Compound; Space group; System; Method; Remark; Result
tetragonal AlWTa2; P4/mmm, No. 123; (110) surface plane, 9.4 Å thick layer; PBEsol; -; electronic DOS in a window of about ±0.2 eV centered on the Fermi energy 0.751 states/eV per atom
orthorhombic Ni2TaTiSi2; Amm2, No. 38; -; r2SCAN; -; electronic DOS in a window of about ±0.2 eV centered on the Fermi energy 0.561 states/eV per atom
NiAuSn3; P21/c; (001) surface, 8.4 Å film; HISS; -; electronic DOS in a window of about ±0.2 eV centered on the Fermi energy 0.250 states/eV per atom
Co3Hf2Ge; -; slab model of the (10-10) surface, film thickness ~9 Å, plane indexed on the ordered lattice, Cu replacing the outermost Co atoms; HISS; -; electronic DOS in a window of about ±0.2 eV centered on the Fermi energy 0.424 states/eV per atom
tetragonal CoTi2; I4/mcm, No. 140; (100) surface plane, 11.6 Å thick layer; r2SCAN+rVV10; -; electronic DOS in a window of about ±0.2 eV centered on the Fermi energy 1.202 states/eV per atom
rhombohedral Ga2Ir2Ta2Zr; R-3m, No. 166; (10-11) surface plane, 7.4 Å thick layer; LDA; -; electronic DOS in a window of about ±0.2 eV centered on the Fermi energy 0.704 states/eV per atom
tetragonal IrNdSi3; I4mm, No. 107; -; HSE06; -; "electronic DOS in a window of about ±0.2 eV centered on the Fermi energy 0.229 states/eV per atom; spin polarization around the Fermi energy -2.34 %; maximum spin magnetic moment on a single atom 3.027 μB"
W6Ta; -; slab model of the (10-10) surface, parent-cubic {541} orientation, thickness of about 10 Å, with replacement of the outermost tungsten by rhenium; HSE06; -; electronic DOS in a window of about ±0.2 eV centered on the Fermi energy 0.427 states/eV per atom
NiCu2Si; I-4m2; (100) surface, 9.0 Å film; MS-B86bl; -; electronic DOS in a window of about ±0.2 eV centered on the Fermi energy 0.395 states/eV per atom
Ni2CuSn4; R-3m; (10-11) surface, 10.7 Å film; LDA; -; electronic DOS in a window of about ±0.2 eV centered on the Fermi energy 0.397 states/eV per atom
hexagonal InAgSr; P-62m, No. 189; (10-10) surface plane, 6.7 Å thick layer; EV93; doubtful; electronic DOS in a window of about ±0.2 eV centered on the Fermi energy 0.548 states/eV per atom
Ti2CoNi2Si4; P3m1; -; OFR2; -; electronic DOS in a window of about ±0.2 eV centered on the Fermi energy 0.301 states/eV per atom
NiAu8; I4/mmm; (001) surface, 8.0 Å film; mBEEF; doubtful; electronic DOS in a window of about ±0.2 eV centered on the Fermi energy 0.373 states/eV per atom
monoclinic Mo5Sc; C2/m, No. 12; (100) surface plane, 9.6 Å thick layer; r2SCAN; -; electronic DOS in a window of about ±0.2 eV centered on the Fermi energy 0.998 states/eV per atom
CaPd4In2; I4/mcm; (100) surface, 7.9 Å film; r2SCAN; doubtful; electronic DOS in a window of about ±0.2 eV centered on the Fermi energy 0.442 states/eV per atom
tetragonal BiPd7Te2; I4/mmm, No. 139; (100) surface plane, 4.3 Å thick layer; r2SCAN; -; electronic DOS in a window of about ±0.2 eV centered on the Fermi energy 0.469 states/eV per atom
WMo10; C2/m; (100) surface, 9.5 Å film; r2SCAN; -; electronic DOS in a window of about ±0.2 eV centered on the Fermi energy 0.765 states/eV per atom
PtPd4Cu4; I4/mmm; (110) surface, 11.4 Å film; HSE06; -; electronic DOS in a window of about ±0.2 eV centered on the Fermi energy 0.340 states/eV per atom
trigonal Al3Zn2; P-3m1, No. 164; -; PBEsol; -; electronic DOS in a window of about ±0.2 eV centered on the Fermi energy 0.371 states/eV per atom
monoclinic Zn2Au2Pd5; C2/m, No. 12; (010) surface plane, 7.9 Å thick layer; HISS; doubtful; electronic DOS in a window of about ±0.2 eV centered on the Fermi energy 0.201 states/eV per atom
monoclinic Ni7Fe5; C2/m, No. 12; (100) surface plane, 5.3 Å thick layer; PBEsol; -; "electronic DOS in a window of about ±0.2 eV centered on the Fermi energy 1.149 states/eV per atom; spin polarization around the Fermi energy -67.51 %; maximum spin magnetic moment on a single atom 2.972 μB"
LaZnSi; I-4m2; (100) surface, 8.5 Å film; PBEsol; -; electronic DOS in a window of about ±0.2 eV centered on the Fermi energy 0.742 states/eV per atom
tetragonal AlW2V3; P4/mmm, No. 123; (101) surface plane, 11.7 Å thick layer; OFR2; -; electronic DOS in a window of about ±0.2 eV centered on the Fermi energy 0.912 states/eV per atom
TiPd; P21/m; -; LDA; -; "electronic DOS in a window of about ±0.2 eV centered on the Fermi energy 1.094 states/eV per atom; mean magnitude of the group velocity on the Fermi surface 2.861 10⁵ m/s"